Simulation summary

optB88-vdW predicts that copper hafnium sulfide (Cu2HfS3) (P21/m) has a mh* (harmonic average over directions) of 0.530 m₀.
optB86b-vdW gives Cl2 Hf1 S2 (C2/m) a mh* (harmonic average over directions) of 2.643 m₀.
EV93 predicts that CsCrSe2 (R-3m) has a mh* (harmonic average over directions) of 1.591 m₀ and a max. atomic spin moment ms of 3.109 Bohr magnetons.
WC gives zirconium selenide (ZrSe2) (Pca21) a mh* (harmonic average over directions) of 0.280 m₀.